| Formula | Symmetry | Functional | Remark | CBM effective mass [m₀] |
|---|---|---|---|---|
| Cs2TeCl2Br4 | I4/mmm | HSE06 hybrid DFT | - | 0.54 |
| tetragonal Cl2Cs2I2Sn | I4/mmm, no. 139 | HISS+SOC | - | 0.28 |
| rhombohedral AsClSr2 | R-3m, no. 166 | DFT-LDA | - | 0.39 |
| tetragonal BN3Sr3 | P4/mmm, no. 123 | r2SCAN meta-GGA | - | 0.32 |
| BaSrTe2 | R3m | DFT (PBEsol) | - | 0.47 |
| Pb2ZnI6 | P-31m | rev-vdW-DF2 | doubtful | 0.69 |
| rhombohedral IrNaSSe | R3m, no. 160 | r2SCAN meta-GGA | - | 0.34 |
| CuCNTe | P63mc | DFT (PBEsol) | - | 0.67 |
| MgZn5S3Se3 | P3m1 | r2SCAN meta-GGA | - | 0.17 |
| MgCd3SeTe3 | Amm2 | DFT (PBEsol) | - | 0.07 |
| monoclinic F4In3K | Pm, no. 6 | DFT (PBEsol) | - | 0.50 |
| rhombohedral Cd2Mg3S2Te3 | R3m, no. 160 | DFT (PBEsol) | - | 0.19 |